With r2SCAN+U, we obtain for Ba3Np2VO9 [Cc] an electrons per atom (filled shells, Ba 5p) of 5.9, a band centre from the valence band top (filled shells, Ba 5p) of -12.65 eV, an electrons per atom (filled shells, Np 6d) of 1.6, a band centre from the valence band top (filled shells, Np 6d) of -4.47 eV, an electrons per atom (filled shells, Np 5f) of 3.7 and a band centre from the valence band top (filled shells, Np 5f) of -1.83 eV. Calculations on MgCrZn4 [F-43m] with DFT-r2SCAN yield a states at the Fermi level per eV per atom of its element (Cr 3d) of 0.36 and a states at the Fermi level per eV per atom of its element (Zn 3d) of 0.005.